Calculated properties

DFT-HSE06 run on InBP2 (space group P3m1), Cd_In (site 1 of 2), 1 out of 8 finished: electronic density of states near the Fermi level (within about 0.4 eV) = 0.088 states/eV per atom
optPBE-vdW run on La2Cu4As2P (space group C2221) (remark: doubtful: it includes the strain energy of another functional's geometry) finished: formation energy from the elements = -0.6 eV per atom
DFT-HSE06 run on Pt5CuP (space group P4/mmm) finished: electronic density of states near the Fermi level (within about 0.4 eV) = 0.541 states/eV per atom
r2SCAN+D4 run on Bi2Sb2S3Te3 (space group P2/m) (remark: doubtful: the gap is so narrow that the bands may be inverted) finished: CBM effective mass = 0.15 m0
DFT-r2SCAN run on indium vanadate-I, S_O (site 1 of 5), 1 out of 32 finished: substitutional energy = 3.4 eV
r2SCAN+rVV10 run on Ti2VC (space group P63/mmc) finished: formation energy from the elements = -0.4 eV per atom
DFT-r2SCAN run on Ni2Co5Ru3 (space group Amm2) (remark: doubtful: it includes the strain energy of another functional's geometry) finished: ΔE_mix vs. I4/mmm NiRu4 and I4/mmm NiCo4 = 110.4 meV per atom
DFT-r2SCAN run on (010) VCr5 surface (space group Cmmm), 12.0 Å thin film finished: vacuum work function = 4.9 eV
DFT-r2SCAN run on MgPt2Al (space group I4/mmm), V_Pt^0, periodic cell with 32 atoms finished: average outward displacement of the defect's nearest neighbors = -0.029 Å, maximum atomic displacement in the host lattice = 0.136 Å
DFT-HSE06 run on CaCoSb2 (space group P4/nmm) finished: theoretical Eg = 0.0 eV
r2SCAN+SOC run on (11-20) Mg2Pd4AuBi surface (space group R-3m), 9.1 Å thin film finished: theoretical Eg = 0.0 eV
DFT-PBEsol run on MnSnSb2O8 (space group Cmmm), (010) surface, 10.2 Å film (remark: not the ground state) finished: net magnetic moment μ = 0.4 Bohr magnetons per atom